Calculated properties

With PBEsol ΔSCF on r2SCAN+rVV10 geometries, we obtain for an N atom (in C10H24MoN3; bonded to C and Mo, and to Hf of the surface) of the adsorbed product of the step O-H* + Mo(NtBu)2(NMe2)2 → O-Mo(NtBu)2(NMe2)* + HNMe2 on HfO2(-111) (monoclinic, hydroxylated, 2.3 terminal OH nm⁻² + 2.3 bridging OH nm⁻²) (surface coverage 0.76 nm⁻²) (remark: not checked against measurements; the product may have lower forms) a core-level N 1s binding-energy shift (relative to N bonded to C and Mo in gaseous Mo(NtBu)2(NMe2)2) of -0.17 eV.

Calculations on P at the Si position in β-silicon nitride (P63/m) (charge +1, atom: N with 1 P at 1.65 Å and 2 Si at 1.78 Å, 1.7 Å from the defect) with PBEsol ΔSCF on r2SCAN geometries (remark: such values missed their lab check) yield a core-level N 1s binding-energy shift (relative to the same site in the perfect crystal) of 1.37 eV and a core-level N 1s binding-energy shift (relative to the mean over N's sites in the perfect crystal) of 1.08 eV.

With PBEsol ΔSCF on r2SCAN+rVV10 geometries, we obtain for an N atom (in a molecule with no bond to the surface; bonded to 3 H; accepting an H bond from O, donating an H bond to O) of intact adsorbed NH3 on amorphous SiO2 with 4.1 OH per nm² (coverage 0.69 per nm²) (remark: not checked against measurements; one small patch, and a learned potential made the glass; the surface is metastable, as it has a lower form) a core-level N 1s binding-energy shift (relative to N bonded to 3 H in gaseous NH3) of 0.07 eV.

Calculations on the complex formed by P at the N position and a N vacancy defect in wurtzite gallium(III) nitride (charge +3, atom: N with 4 Ga at 1.88 to 2.03 Å, 3.2 Å from the defect) with r2SCAN ΔSCF (remark: such values missed their lab check) yield a core-level N 1s binding-energy shift (relative to the perfect crystal) of 1.29 eV, an initial-state part of the N 1s shift (relative to the perfect crystal) of 1.43 eV and a final-state (screening) part of the N 1s shift (relative to the perfect crystal) of -0.14 eV.

With r2SCAN ΔSCF on r2SCAN+rVV10 geometries, we obtain for an N atom (in C6H18HfN3; bonded to 2 C and Hf; one of 2 alike) of the adsorbed product of the step Hf(NMe2)4 → Hf(NMe2)3* + NMe2* on Ru(0001), with a quarter layer of O in hcp hollows (2×2) (coverage 0.99 per nm²) (remark: not checked against measurements; the product may have lower forms; the hole is probably overscreened in this small cell) a core-level N 1s binding-energy shift (relative to N bonded to 2 C and Hf in gaseous Hf(NMe2)4, after adding the adsorbate-free surface's work function) of -0.08 eV and a final-state (screening) part of the N 1s shift (relative to N bonded to 2 C and Hf in gaseous Hf(NMe2)4, after adding the adsorbate-free surface's work function) of -1.68 eV.

Calculations on an N atom (in C6H18N3Zr; bonded to 2 C and Zr; one of 3 alike) of the adsorbed product of the step Si-H* + Zr(NMe2)4 → Si-Zr(NMe2)3* + HNMe2 on dimerized Si(100) (2×1) with a monolayer of H, one on each dimer atom (surface coverage 0.85 nm⁻²) with PBEsol ΔSCF on r2SCAN+rVV10 geometries (remark: not checked against measurements; the product may have lower forms) yield a core-level N 1s binding-energy shift (relative to N bonded to 2 C and Zr in gaseous Zr(NMe2)4) of 0.10 eV.

With PBEsol ΔSCF on HSE06 geometries, we obtain for an N atom (bonded to 3 Si at 1.72 to 1.91 Å; 1.9 Å from the defect's centre; 5.0 Å into the amorphous Si3N4 from the interface) at a Si dangling bond (backed by three N) (charge -1; 6.9 Å into the amorphous Si3N4 from the interface) in a stack of SiO2 on the Si3N4 substrate (remark: atoms' shifts narrowly missed their lab check; one small model of the interface) a core-level N 1s binding-energy shift (relative to the same atom without the defect) of -1.32 eV, an initial-state part of the N 1s shift (relative to the same atom without the defect) of -1.06 eV and a final-state (screening) part of the N 1s shift (relative to the same atom without the defect) of -0.26 eV.

With r2SCAN ΔSCF on r2SCAN+rVV10 geometries, we obtain for a surface N atom (bonded to 4 Al; 2.4 Å below the surface's top heavy atom; one of 12 alike) of AlN(0001) with 75% OH and 25% H2O on the top-layer Al sites (remark: its lab check passed, but had no case like this; the slab has an unscreened polarization field; the surface is metastable, as it has a lower form; the slab's own field lowers the top's lines by roughly 0.55 eV against the substrate's) a core-level N 1s binding-energy shift (relative to the substrate's own line) of -0.16 eV and an initial-state part of the N 1s shift (relative to the substrate's own line) of -0.35 eV.

Calculations on an N atom (bonded to 2 H and C, and to Mo of the surface) of intact adsorbed BuNH2 on Mo(110), with half a layer of O in threefold hollows (2×1) (coverage 0.89 per nm²) with RPBE ΔSCF on r2SCAN+rVV10 geometries (remark: not checked against measurements) yield a core-level N 1s binding-energy shift (relative to N bonded to 2 H and C in gaseous BuNH2, after adding the adsorbate-free surface's work function) of 0.08 eV.